r2SCAN gives a (10-1)-oriented surface of scandium sulfide (Sc2S3) (space group C2/m) an ionization energy of 6.2 eV.
r2SCAN gives hafnium molybdenum nitride (HfMoN) (space group P4/nmm) a shear modulus of 157 GPa and a Young's modulus of 395 GPa.
r2SCAN gives cobalt titanium nitride (CoTi6N4) (space group Cmcm) a calculated band gap of 0.0 eV.
r2SCAN+rVV10 predicts that the (100) O6Se2Si surface (space group Pa-3) has a surface energy of 1.0 J/m2.
r2SCAN predicts that Al4As4CdS (space group R3m) has an electronic permittivity by r2SCAN of 7.67.
r2SCAN+rVV10 predicts that MgIrSbS3 (space group P21) has an energy of formation of -0.7 eV/atom.
r2SCAN+U gives Cu2TaNbO6 (space group C2/m) a density of 6.01 g/cm³ and an energy above competing phases of 24 meV/atom.
r2SCAN+rVV10 gives AlF6NOZn (space group C2/m) a density of 3.17 g/cm³, an energy above competing phases of 3 meV/atom and a cohesive energy of 4.34 eV/atom.
r2SCAN+rVV10 gives a (01-13)-oriented surface of calcium magnesium telluride (Ca2MgTe3) (space group P-3m1) a surface energy of 0.5 J/m2.
r2SCAN predicts that the (001) surface of NaCaTi2W2Co4GeAs5 (space group Pm) (no spin) (remark: may be polar) has a surface energy of 1.0 J/m2.
Boltzmann equation in PET-MAD, on a structure that the potential relaxed and DFT didn't gives AgCdCuGeTe4 (space group I-4) (temperature: 300) a mean lattice thermal conductivity at 300 K by the Boltzmann equation in a learned potential of 2.69 W/(m K), a lattice thermal conductivity in its best direction at 300 K by the Boltzmann equation in a learned potential of 2.72 W/(m K), a lattice thermal conductivity in its worst direction at 300 K by the Boltzmann equation in a learned potential of 2.68 W/(m K), a ratio of the best direction's lattice thermal conductivity to the worst's at 300 K by the Boltzmann equation in a learned potential of 1.01, a mean lattice thermal conductivity with one isotope of each element at 300 K by the Boltzmann equation in a learned potential of 2.71 W/(m K) and a mean width of the phonons, as a share of their frequency, at 300 K by the Boltzmann equation in a learned potential of 2.63 %.
r2SCAN predicts that the (10-1) Mg4N12P6Te surface (space group P1) (remark: may be polar) has a surface energy of 1.6 J/m2.